r²SCAN gives shirokshinite (K0.5Na0.5MgSi2O5F) an average phonon frequency of the K atoms of 87 cm⁻¹, an average phonon frequency of the Na atoms of 270 cm⁻¹, an average phonon frequency of the Mg atoms of 358 cm⁻¹, an average phonon frequency of the Si atoms of 595 cm⁻¹, an average phonon frequency of the O atoms of 533 cm⁻¹ and an average phonon frequency of the F atoms of 290 cm⁻¹.

r²SCAN predicts that Bi3TlF10 (Fm-3m) has an average phonon frequency of the Tl atoms of 40 cm⁻¹, an average phonon frequency of the Bi atoms of 111 cm⁻¹ and an average phonon frequency of the F atoms of 221 cm⁻¹.

r²SCAN predicts that Cr4ZnCuS8 (F-43m) has an average phonon frequency of the Cu atoms of 140 cm⁻¹, an average phonon frequency of the Zn atoms of 153 cm⁻¹, an average phonon frequency of the Cr atoms of 221 cm⁻¹ and an average phonon frequency of the S atoms of 271 cm⁻¹.

r²SCAN+rVV10 gives InLaS3 (P21/m) an average phonon frequency of the La atoms of 98 cm⁻¹, an average phonon frequency of the In atoms of 126 cm⁻¹ and an average phonon frequency of the S atoms of 219 cm⁻¹.

r²SCAN+rVV10 predicts that AgMg2InSe4 (I-42m) has an average phonon frequency of the Ag atoms of 73 cm⁻¹, an average phonon frequency of the Mg atoms of 247 cm⁻¹, an average phonon frequency of the In atoms of 126 cm⁻¹ and an average phonon frequency of the Se atoms of 142 cm⁻¹.

r²SCAN predicts that alpha-OsP4 has an average phonon frequency of the Os atoms of 159 cm⁻¹ and an average phonon frequency of the P atoms of 369 cm⁻¹.

r²SCAN+U gives β-Cr2CaO4 an average phonon frequency of the Ca atoms of 251 cm⁻¹, an average phonon frequency of the Cr atoms of 316 cm⁻¹ and an average phonon frequency of the O atoms of 469 cm⁻¹.

r²SCAN+rVV10 predicts that chalcopyrite MgSnAs2 (I-42d) has an average phonon frequency of the Mg atoms of 244 cm⁻¹, an average phonon frequency of the Sn atoms of 135 cm⁻¹ and an average phonon frequency of the As atoms of 160 cm⁻¹.

r²SCAN gives C49 HfSi2 (Cmcm) an average phonon frequency of the Hf atoms of 138 cm⁻¹ and an average phonon frequency of the Si atoms of 301 cm⁻¹.

r²SCAN predicts that CsP4N7 (Pnma) has an average phonon frequency of the Cs atoms of 93 cm⁻¹, an average phonon frequency of the P atoms of 578 cm⁻¹ and an average phonon frequency of the N atoms of 657 cm⁻¹.

r²SCAN gives GaAl3As4 (P-43m) an average phonon frequency of the Ga atoms of 173 cm⁻¹, an average phonon frequency of the Al atoms of 304 cm⁻¹ and an average phonon frequency of the As atoms of 179 cm⁻¹.

r²SCAN predicts that Ba5(BO3)3F (Pnma) has an average phonon frequency of the Ba atoms of 104 cm⁻¹, an average phonon frequency of the B atoms of 888 cm⁻¹, an average phonon frequency of the O atoms of 425 cm⁻¹ and an average phonon frequency of the F atoms of 196 cm⁻¹.

r²SCAN gives Cs3NaPb4 (Cmcm) an average phonon frequency of the Cs atoms of 43 cm⁻¹, an average phonon frequency of the Na atoms of 133 cm⁻¹ and an average phonon frequency of the Pb atoms of 62 cm⁻¹.

r²SCAN+rVV10 predicts that C7H5KOS (C2/c) has an average phonon frequency of the K atoms of 118 cm⁻¹, an average phonon frequency of the H atoms of 1651 cm⁻¹, an average phonon frequency of the C atoms of 840 cm⁻¹, an average phonon frequency of the O atoms of 487 cm⁻¹ and an average phonon frequency of the S atoms of 233 cm⁻¹.

r²SCAN predicts that CsC2N5 (C2/c) has an average phonon frequency of the Cs atoms of 56 cm⁻¹, an average phonon frequency of the C atoms of 854 cm⁻¹ and an average phonon frequency of the N atoms of 646 cm⁻¹.

r²SCAN gives GeSe2O6 (Pa-3) an average phonon frequency of the Ge atoms of 277 cm⁻¹, an average phonon frequency of the Se atoms of 257 cm⁻¹ and an average phonon frequency of the O atoms of 471 cm⁻¹.

r²SCAN gives PtAgO2 (P2/m) an average phonon frequency of the Ag atoms of 94 cm⁻¹, an average phonon frequency of the Pt atoms of 176 cm⁻¹ and an average phonon frequency of the O atoms of 501 cm⁻¹.

r²SCAN predicts that Hf3GeO8 (I-42m) has an average phonon frequency of the Hf atoms of 159 cm⁻¹, an average phonon frequency of the Ge atoms of 297 cm⁻¹ and an average phonon frequency of the O atoms of 483 cm⁻¹.

r²SCAN predicts that InPtF6 (P-1) has an average phonon frequency of the Pt atoms of 159 cm⁻¹, an average phonon frequency of the In atoms of 175 cm⁻¹ and an average phonon frequency of the F atoms of 301 cm⁻¹.

r²SCAN gives Pt2Sr3O6 (C2/c) an average phonon frequency of the Sr atoms of 139 cm⁻¹, an average phonon frequency of the Pt atoms of 174 cm⁻¹ and an average phonon frequency of the O atoms of 421 cm⁻¹.

r²SCAN+rVV10 gives Sr6TeSe2S3 (C2/m) an average phonon frequency of the Sr atoms of 118 cm⁻¹, an average phonon frequency of the Te atoms of 105 cm⁻¹, an average phonon frequency of the Se atoms of 122 cm⁻¹ and an average phonon frequency of the S atoms of 192 cm⁻¹.

r²SCAN+U predicts that TiVO4 (Pmn21) has an average phonon frequency of the Ti atoms of 304 cm⁻¹, an average phonon frequency of the V atoms of 320 cm⁻¹ and an average phonon frequency of the O atoms of 444 cm⁻¹.

r²SCAN gives FeTb2C4 (Ibam) a mean phonon frequency of 422 cm⁻¹, a Debye temperature from the mean lattice vibrational frequency of 809 K, a max. phononic bandgap width of 613 cm⁻¹, a vibrational zero-point energy of 78.4 meV atom⁻¹ and a heat capacity per unit mass at constant volume and 298 K of 0.297 kJ/(kg K).

r²SCAN gives RhIn7GeO8 (F-43m) an average phonon frequency of the In atoms of 141 cm⁻¹, an average phonon frequency of the Rh atoms of 223 cm⁻¹, an average phonon frequency of the Ge atoms of 286 cm⁻¹ and an average phonon frequency of the O atoms of 406 cm⁻¹.

r²SCAN+rVV10 gives In2CaP2 (R-3m) an average phonon frequency of the Ca atoms of 168 cm⁻¹, an average phonon frequency of the In atoms of 116 cm⁻¹ and an average phonon frequency of the P atoms of 258 cm⁻¹.

r²SCAN gives Nb3ZrO6 (R-3) an average phonon frequency of the Zr atoms of 228 cm⁻¹, an average phonon frequency of the Nb atoms of 249 cm⁻¹ and an average phonon frequency of the O atoms of 437 cm⁻¹.

r²SCAN+U gives AlGaCoO4 (P41) an average phonon frequency of the Co atoms of 235 cm⁻¹, an average phonon frequency of the Ga atoms of 250 cm⁻¹, an average phonon frequency of the Al atoms of 418 cm⁻¹ and an average phonon frequency of the O atoms of 496 cm⁻¹.

r²SCAN+rVV10 predicts that GdRbS2 (R-3m) has an average phonon frequency of the Rb atoms of 85 cm⁻¹, an average phonon frequency of the Gd atoms of 108 cm⁻¹ and an average phonon frequency of the S atoms of 215 cm⁻¹.

r²SCAN+rVV10 gives V2CoS6 (C2/m) an average phonon frequency of the Co atoms of 206 cm⁻¹, an average phonon frequency of the V atoms of 271 cm⁻¹ and an average phonon frequency of the S atoms of 271 cm⁻¹.

r²SCAN+rVV10 predicts that HgCdTeSe (R3m) has a mean phonon frequency of 101 cm⁻¹, a Debye temperature from the mean lattice vibrational frequency of 193 K, a max. phononic bandgap width of 0 cm⁻¹, a vibrational zero-point energy of 18.7 meV atom⁻¹ and a heat capacity per unit mass at constant volume and 298 K of 0.187 kJ/(kg K).

r²SCAN+rVV10 gives Ba5CaTe6 (C2/m) an average phonon frequency of the Ba atoms of 83 cm⁻¹, an average phonon frequency of the Ca atoms of 128 cm⁻¹ and an average phonon frequency of the Te atoms of 83 cm⁻¹.

r²SCAN predicts that RuSiP3O11 (R-3c) has an average phonon frequency of the Ru atoms of 242 cm⁻¹, an average phonon frequency of the Si atoms of 608 cm⁻¹, an average phonon frequency of the P atoms of 636 cm⁻¹ and an average phonon frequency of the O atoms of 542 cm⁻¹.